[r2SCAN] CdI2-type NiO2: computed band-gap energy = 1.16 eV
[r2SCAN] ordered InP0.5Sb0.5, (11-20) surface slab, about 8 Å thick, orientation given in the ordered crystal's axes, with nitrogen in place of the outermost phosphorus (remark: doubtful): work function Φ = 4.53 eV
[r2SCAN] C54 TiGe2 (010), thickness t = 6.4 Å: work function Φ = 4.65 eV
[PBEsol] CoCu2 (100) (I4/mmm, No. 139), thickness t = 3.7 Å: work function Φ = 4.54 eV
[PBEsol] NbCoSn (I-4m2, No. 119), substitutional Pt impurity at the Co site, -1.5% biaxial strain in the (001) plane, 1/8 doping (remark: doubtful): total spin moment ms of the cell = 0.467 Bohr magnetons, largest on-site spin moment = 0.066 Bohr magnetons
[r2SCAN] ReFe3 (P63/mmc), (0001) surface, 10.0 Å film (remark: doubtful): near-Fermi-level density of states (DOS, window half-width ≈ 0.2 eV) = 1.165 states/eV per atom
[PBE] Ca2ScRuO6 (R-3, No. 148): largest on-site spin moment = 1.954 Bohr magnetons
[PBEsol] Sr3As4 (Fdd2, No. 43): formation energy from the elements = -0.96 eV/atom
[RPBE] ZrSnO4 (I41/a): computed band-gap energy = 3.13 eV
[PBE] fluorite-type PtAl2 (Fm-3m), (110) surface, 10.5 Å film: specific surface energy = 1.32 J m⁻²
[PBEsol] BeTeO4 (I-4), B substituting for Be, 1 in 5 (remark: doubtful): total spin moment ms of the cell = 0.235 Bohr magnetons, largest on-site spin moment = 0.009 Bohr magnetons
[PBE] NiCuAl2 (110) (P4/mmm, No. 123), thickness t = 4.1 Å: specific surface energy = 1.28 J m⁻²
[r2SCAN] As2Se3, neutral Se vacancy (site 1 of 3) in a sheet, 30-atom cell, As-rich (remark: doubtful: it includes the strain energy of another functional's geometry): ΔEf = 0.76 eV
[optB88-vdW] W2Se3S (Cm): computed minimum direct band gap = 1.324 eV
[PBE] AgAlSSe (Cc): lattice constant a = 8.318 Å, unit-cell parameter b = 8.331 Å, c = 6.759 Å, mass density = 4.365 g/cm³, average nearest-neighbor distance = 2.386 Å, β angle of the conventional unit cell = 127.0 degrees
[PBEsol] ordered Sc0.5In0.5N (P4/mmm, No. 123): effective mass of electrons = 0.11 m₀
[PBEsol] LaCuOS (P4/nmm): lattice constant a = 3.936 Å, c = 8.381 Å; vs experiment: a = 4, c = 8.53 Å
[PBE+D3(BJ)] AgInI4 (P2/m, No. 10), 2D sheet, 1-layer slab: EA = 4.79 eV
[PBE+D3(BJ)] Na6ZnSn2 (C2/m, No. 12): near-Fermi-level density of states (DOS, window half-width ≈ 0.2 eV) = 0.129 states/eV per atom
[PBEsol] InGaPAs (P3m1), neutral In-on-Ga antisite (next to 1 As and 3 P), 32-atom cell, from the pure elements (remark: doubtful): ΔEf = 0.16 eV
[r2SCAN] Mo3Al3Si2Ge (C2, No. 5): average nearest-neighbor distance around Ge (CN = 10) = 2.695 Å, average nearest-neighbor distance around Si (CN = 10) = 2.682 Å
[r2SCAN+rVV10] Ga2Al2P3As (010) (Cm, No. 8), thickness t = 5.9 Å: EA = 5.00 eV
[PET-OMAD-S (machine-learned potential)] NaLiH4N2 (Fdd2, No. 43): Debye characteristic temperature from elastic data = 515.5 K
[r2SCAN] ordered ThAs0.5P0.5 (P4/mmm, No. 123): near-Fermi-level density of states (DOS, window half-width ≈ 0.4 eV) = 0.679 states/eV per atom, G_VRH = 37.70 GPa, Young's modulus E in the Hill approximation = 101.0 GPa, ThP–ThAs mixing energy (Pm-3m endmembers as reference) = 11.16 meV/atom, Poisson's ratio (Voigt–Reuss–Hill average) = 0.340, longitudinal sound velocity vl (polycrystalline) = 3.927 km s⁻¹
[PBEsol] YSc3Cu4 (Im-3m, No. 229): near-Fermi-level density of states (DOS, window half-width ≈ 0.4 eV) = 0.775 states/eV per atom, G_VRH = 41.12 GPa, Young's modulus E in the Hill approximation = 107.3 GPa, frequency of the highest optical mode at Γ in the computed cell = 212.3 cm-1, YCu–ScCu mixing energy (Pm-3m endmembers as reference) = 23.39 meV/atom, Poisson's ratio (Voigt–Reuss–Hill average) = 0.305
[r2SCAN] PdNiGe2 (010) (Pmc2_1, No. 26), thickness t = 18.0 Å: near-Fermi-level density of states (DOS, window half-width ≈ 0.2 eV) = 0.393 states/eV per atom
[HSE06@PBE] MgH4ZnO4 (P2/m, No. 10), 2D sheet, 1-layer slab: ionization potential (IP) = 5.52 eV
[r2SCAN] SnGe2SeTe2 (P3m1), (010) surface, 8.5 Å film: ionization potential (IP) = 4.89 eV
[r2SCAN] zinc-blende Si0.5Sn0.5: G_VRH = 41.65 GPa, Young's modulus E in the Hill approximation = 102.8 GPa, elastic modulus C11 = 104.6 GPa, elastic modulus C12 = 44.20 GPa, elastic modulus C44 = 51.66 GPa, Poisson's ratio (Voigt–Reuss–Hill average) = 0.234
[PBEsol] ZrNb2 (Fd-3m, No. 227), substitutional Hf impurity at the Zr site, 12.5% Hf doping: near-Fermi-level density of states (DOS, window half-width ≈ 0.4 eV) = 1.557 states/eV per atom
[PBEsol] HfTi2 (P-6m2), (11-20) surface, 4.7 Å film: specific surface energy = 1.93 J m⁻²
[PBEsol] NbVO5 (Cm), (010) surface, 7.4 Å film: specific surface energy = 0.47 J m⁻²